Calculated properties

Compound; Symmetry; Case; Method; Remark; Result; measured
NaCoGe2O6; C2/c; -; r²SCAN+rVV10; -; formation energy from the elements -1.7 eV/atom; -
Ti6WB2; Cmmm; -; r2SCAN; -; volume 14 Å^3/atom; -
GdHfRe4; P63mc; -; r2SCAN; -; formation energy from the elements -0.2 eV/atom; -
Ca2Co3O8; R-3m; -; r2SCAN; -; "volumetric mass density 4.41 g/cm^3; cohesive energy per atom 4.98 eV/atom"; -
Li2CoO3; C2/c; -; r²SCAN+U; -; volume 8 Å^3/atom; -
Ra2BaTeO6; Fm-3m; -; r2SCAN; -; volume 18 Å^3/atom; -
PTeO4F; P-1; -; r²SCAN+D4; -; net magnetic moment μ 0.0 μB per atom; -
Li11Sm3Os2; P4/mmm; -; r2SCAN; 4f moments left out; net magnetic moment μ 0.0 μB per atom; -
cubic zinc telluride; -; -; DD-RSH-CAM with spin-orbit coupling; -; theoretical energy by which the lowest direct gap exceeds the band gap with the DD-RSH-CAM functional 0.00 eV; -
Sc4SiTe2; I4/mcm; -; PBE; -; formation energy from the elements -0.9 eV/atom; -
MnF2 (manganese(II) fluoride); Fd-3m; -; r²SCAN+U; -; "volumetric mass density 1.60 g/cm^3; decomposition energy (negative if stable) 234 meV atom⁻¹"; MnF2 (P42/mnm): density 3.98 g/cm³ (given as specific gravity)
TaFe3; P-4m2; double counting: fixed, kelvin: 600; PBEsol+DMFT at 600 K with a fixed double counting, paramagnetic; -; "DMFT gap in the paramagnetic phase 0.0 eV; largest long-lived local moment of the paramagnet along a single axis from dynamical mean-field theory 2.2 Bohr magnetons; maximum root-mean-square z component of the instantaneous local moment in DMFT 2.57 Bohr magnetons"; -